Computed values

Rh diffusion along the symmetric tilt grain boundary of hcp Ru with boundary plane (10-11) and tilt axis [1-210] by DFT-r2SCAN (remark: this method missed its lab check) -> activation energy including any defect formation (along [1-210]) 3.80 eV, activation energy including any defect formation (along [10-1-2]) 4.37 eV, activation energy in the easiest direction minus the bulk's -1.36 eV, activation energy in the easiest direction minus the bulk's, plus the segregation energy -1.39 eV
Al diffusion along the Σ19 (331)[1-10] symmetric tilt grain boundary in fcc Cu by DFT-r2SCAN (remark: this method missed its lab check) -> activation energy including any defect formation (along [1-10]) 1.25 eV, activation energy including any defect formation (along [11-6]) 1.31 eV, activation energy in the easiest direction minus the bulk's -0.63 eV, activation energy in the easiest direction minus the bulk's, plus the segregation energy -0.75 eV
Bi diffusion along the Σ11 (113)[1-10] symmetric tilt grain boundary in fcc Rh by DFT-PBEsol (remark: the same calculation in r2SCAN missed its lab check) -> activation energy including any defect formation (along [1-10]) 2.53 eV, activation energy including any defect formation (along [33-2]) 3.30 eV, activation energy in the easiest direction minus the bulk's -0.98 eV, activation energy in the easiest direction minus the bulk's, plus the segregation energy -1.52 eV